Within r²SCAN+rVV10, the reaction SiH2Cl2(g) → SiH2Cl* + Cl* (dissociative adsorption; SiH2Cl goes to the Ge atom and Cl to the Sn atom) at the two atoms of one dimer (bare Ge and bare Sn) on otherwise H-passivated Ge(001)-2×1 surface (2.56 nm² slab cell) is found to have a d(Si–Ge) at the TS (bond formed) of 2.61 Å, a d(Cl–Sn) at the TS (bond formed) of 2.58 Å, a R(Si-Cl) in the transition-state geometry, bond broken of 2.39 Å and a lower bound on ν_imag at the transition state of 145 cm-1.
The reaction SiH3Cl(g) → SiH2Cl* + H* (dissociative adsorption) at the two atoms of one dimer (bare Ge and bare Ge) on clean Si(001)-(2×1) (2.36 nm² slab cell) was studied in r²SCAN+rVV10, where its d(Si–Ge) at the TS (bond formed) equals 2.62 Å, its d(H–Ge) at the TS (bond formed) equals 1.65 Å, its R(Si-H) in the transition-state geometry, bond broken equals 1.80 Å and its lower bound on ν_imag at the transition state equals 158 cm-1.
The reaction SiH3Me → SiH2Me* + H* (SiH3Me = methylsilane) on pristine Ge(100) with tilted dimers in a p(2×2) arrangement (lateral cell area: 1.28 nm²) was studied in r²SCAN+rVV10, where its dTS(Si–Ge) of the bond formed in the reaction equals 2.73 Å, its dTS(H–Ge) of the bond formed in the reaction equals 1.66 Å, its Si–H separation at the saddle point for the bond that breaks equals 1.80 Å, its lower bound on ν_imag of the transition state equals 256 cm-1 and its zero-point energy correction to the transition-state energy relative to the separated reactants equals -0.04 eV.
Within r²SCAN+rVV10, the reaction SiH4(g) → SiH3* + H* (dissociative adsorption; SiH3 goes to the Ge atom and H to the Si atom) at the two atoms of one dimer (bare Si and bare Ge) on clean (2×1)-reconstructed Si0.75Ge0.25(001) under −1.0% epitaxial strain, matched to Si (2.36 nm² slab cell) (remark: one random arrangement of the alloy) is found to have a d(Si–Ge) at the TS (bond formed) of 2.78 Å, a d(H–Si) at the TS (bond formed) of 1.56 Å, a R(Si-H) in the transition-state geometry, bond broken of 1.84 Å and a lower bound on ν_imag at the transition state of 226 cm-1.